ZrO$_{2}$, antipolar o-phase (Pbca), Sr on 3.12% of cation sites, 1.56% of O sites vacant for charge compensation and another 3.12% of O sites vacant without compensation, zero stress, one Zr$_{31}$SrO$_{61}$ special quasirandom structure (SQS)
functional: r2SCAN+rVV10
effective coordination number of Sr: 5.7
mean bond length of Sr: 2.463 Å
effective coordination number of Zr: 6.5
mean bond length of Zr: 2.145 Å
effective coordination number of O: 3.4
mean bond length of O: 2.145 Å